DFT results

Crystal; Symmetry; System; Functional; Remark; Surface formation energy [J/m²]; experimental value
hexagonal CHf; P63mc, No. 186; (11-20) face, d_slab = 3.8 Å; LDA; doubtful: it includes the strain energy of another functional's geometry; 2.0; CHf (phase not stated): mean surface energy = 1.825 J/m² (1773 K, multiphase equilibrium)
CaSb2; P21/m; (010) surface, 4.3 Å film; r²SCAN; -; 0.5; -
tetragonal PbS2Sn; P4/mmm, No. 123; (110) face, d_slab = 11.8 Å; LDA; -; 0.3; -
MgNi2P; Pnma; (100) surface, 9.6 Å film; PBEsol; -; 1.6; -
rhombohedral Al2CS; R3m, No. 160; (11-20) face, d_slab = 8.7 Å; PBEsol+D3(BJ); doubtful: it includes the strain energy of another functional's geometry; 1.6; -
M-type LuTaO4; C2/c; (010) surface, 16.3 Å film; SevenNet-0 (machine-learned potential); -; 1.3; -
tetragonal CuHfZr; I4mm, No. 107; (100) face, d_slab = 9.5 Å; PBE; doubtful: it includes the strain energy of another functional's geometry; 1.9; -
NiCuAl; Cm; (010) surface, 8.2 Å film; PBE; -; 1.7; -
WC-type NNb; -; (11-20) face, d_slab = 8.8 Å; PBE+SOC; doubtful: it includes the strain energy of another functional's geometry; 3.0; -
HfSiC2; P63mc; (10-10) surface, 5.8 Å film; PET-OMat-S+D3(BJ) (machine-learned potential); -; 1.8; -
CdIn; P4/nmm; (110) surface, 8.9 Å film; PET-OMAD-S (machine-learned potential); -; 0.5; -
tetragonal CoIrNiSi6; I4mm, No. 107; (100) face, d_slab = 5.8 Å; r²SCAN; doubtful: it includes the strain energy of another functional's geometry; 1.6; -
half-Heusler NiSiTi; -; (110) face, d_slab = 7.8 Å; PBE; doubtful: it includes the strain energy of another functional's geometry; 2.4; -
hexagonal GaN; -; (10-10) face, d_slab = 8.4 Å; PBE; -; 1.5; -
hcp Ru; P63/mmc; (10-10) surface, 9.3 Å film; r²SCAN; doubtful: it includes the strain energy of another functional's geometry; 3.2; -
trigonal CTaW; P3m1, No. 156; (11-20) face, d_slab = 6.1 Å; r²SCAN+rVV10; -; 4.0; -